First-principles data

HfCo<sub>5</sub> in Cmmm, #65 by r2SCAN + spin-orbit coupling -> magnetic anisotropy constant 0.48 MJ/m³, magnetic anisotropy energy 0.044 meV per magnetic atom, magnetic anisotropy field 1.1 T, magnetic hardness parameter 0.70, bound on the energy product 244 kJ/m³
Mn<sub>2</sub>NiPt<sub>9</sub> in P4/mmm, #123 by r2SCAN + spin-orbit coupling -> magnetic anisotropy constant -1.64 MJ/m³, magnetic anisotropy energy -0.60 meV per magnetic atom
V<sub>3</sub>Cr<sub>2</sub>Al in P4/mmm, #123 by r2SCAN + spin-orbit coupling -> magnetic anisotropy constant -0.62 MJ/m³, magnetic anisotropy energy -0.063 meV per magnetic atom
CrMnFe<sub>14</sub> in Cmmm, #65 by r2SCAN + spin-orbit coupling -> magnetic anisotropy constant 0.092 MJ/m³, magnetic anisotropy energy 0.0069 meV per magnetic atom, magnetic anisotropy field 0.10 T, magnetic hardness parameter 0.15, bound on the energy product 176 kJ/m³